Computed values

TASK predicts that a (10-10)-oriented Zr3Ti3SiAs2 surface (space group No. 189) (12.0-Å-thick slab) has a DOS within ~0.2 eV of EF of 0.762 states/eV per atom. LDA (VWN) predicts that a (0 0 1)-oriented Ir2Ni surface (space group No. 71) (11.7-Å-thick slab) has a DOS within ~0.2 eV of EF of 1.499 states/eV per atom.